DFT results

Crystal	Symmetry	Method	Remark	Net moment [μB/atom]
YTiNbO$_{6}$	#14	r2SCAN+U	-	0.00
Mn$_{2}$Co$_{3}$Al	#164	r²SCAN	-	1.34
Sr$_{4}$CaO$_{5}$	#87	r²SCAN	-	0.00
Bi$_{12}$Ta$_{3}$MoO$_{28}$	#1	r²SCAN	-	0.00
CuGa$_{15}$Si$_{16}$O$_{48}$	#157	r²SCAN	-	0.00
Na$_{3}$Sr$_{9}$Rh$_{2}$	#164	r²SCAN	the magnetic order is undecided	0.05
KCuSe	#194	HSEsol	-	0.00
Lu$_{4}$Zr$_{3}$O$_{12}$	#2	r²SCAN	-	0.00
Ba$_{24}$Pt$_{3}$ZrTi$_{20}$O$_{72}$	#156	r²SCAN	-	0.00
TaAu8	I4/mmm	r²SCAN	-	0.00
Nb$_{6}$AuIn	#123	r²SCAN	-	0.00
Ba5Ta4O15	P-3m1	r2SCAN+rVV10	-	0.00
ScGa$_{2}$	#74	r2SCAN+rVV10	-	0.00
Ba$_{4}$PtTi$_{3}$O$_{12}$	#166	r²SCAN	-	0.00
MgAl$_{2}$H$_{8}$	#164	r2SCAN+rVV10	-	0.00
Ti$_{3}$Nb$_{2}$	#139	optB86b-vdW	-	0.00